Nd3MnAlS7 (P63)
functional: DFT (r2SCAN)
bulk modulus: 62 GPa